First-principles data

| Compound | Symmetry | Theory | Remark | E_f [eV atom⁻¹] |
|---|---|---|---|---|
| WB2 | R-3m, No. 166 | SevenNet-l3i5 (machine-learned potential) | - | -0.36 |
| Al2BeTe4 | I-4, No. 82 | rSCAN | doubtful: it includes the strain energy of another functional's geometry | -0.54 |